* m-hafnium oxide, tungsten-silicon pair ($\mathrm{W_{Hf}}$–$\mathrm{Si_{Hf}}$), charge 0, C1 symmetry, atom: the defect's Si, with 4 O as neighbours: r2SCAN meta-GGA on-site force constant along the stiffest axis (all other atoms fixed) 39.6 eV/Å², on-site IFC (intermediate axis, other atoms fixed) 36.5 eV/Å², on-site IFC (softest axis, other atoms fixed) 25.7 eV/Å²